First-principles data

compound & system & theory & remark & imaginary vibrational frequency of C in the fixed host (lowest of three modes) [cm⁻¹] & ν2 of C (fixed host, ν1 ≤ ν2 ≤ ν3) [cm^-1] & highest of the three C vibrational frequencies with host atoms fixed [cm^-1] \\
\hline
additional C atom in a-TiSi & in one cell, at the highest saddle of the easiest endless path, with nearby atoms Si 1.80, Ti 1.99, Ti 2.12, Ti 2.15 Å away & r2SCAN & a learned potential made the glass & 274 & 507 & 844 \\